| crystal | case | method | remark | result |
|---|---|---|---|---|
| O on N's site in free-standing monolayer h-BN | - | dielectric-dependent range-separated hybrid r2SCAN | - | most stable charge with Fermi level in mid gap 1 e; highest stable charge 1 e; lowest stable charge 0.00 e |
| the reaction Co(CH2CHCH2)(CO)2* → Co(CH2CHCH2)(CO)* + CO* on Al/Co-terminated CoAl(110) | - | r2SCAN+rVV10//rev-vdW-DF2 | the same calculation in rev-vdW-DF2 missed its lab check; the energy of spin polarization is rev-vdW-DF2's; may be too high, as its change with spin is borrowed; an earlier saddle may be higher; the slab's lower magnetic state isn't used | activation barrier from the adsorbed reactant 0.32 eV |
| acetylacetone (enol) adsorbed on dried amorphous SiO2, with strained, exposed Si and 1.4 free OH per nm² | molecular adsorption, coverage 0.69 nm⁻² | RPA@PBEsol//r2SCAN+rVV10 | this method missed its lab check; one small patch, and a learned potential made the glass; the surface is metastable, as it has a lower form; at best metastable, as a reacted form is lower in r2SCAN+rVV10 | adsorption energy (negative if bound) -1.49 eV |
| GaAs (F-43m) with S on 3.12% of the As sites (6.9×10²⁰ cm⁻³) | periodic array of neutral dopants, at the undoped r2SCAN lattice, no spin-orbit coupling | LAK on r2SCAN geometries | not checked against measurements | shift of the valence band edge on doping (aligned at the host's cores) -0.078 eV; spectral weight kept by the valence band edge 98 %; share of the valence band edge on S 1.2 %; shift of the conduction band edge on doping (aligned at the host's cores) -0.200 eV; spectral weight kept by the conduction band edge 73 %; share of the conduction band edge on S 4.3 % |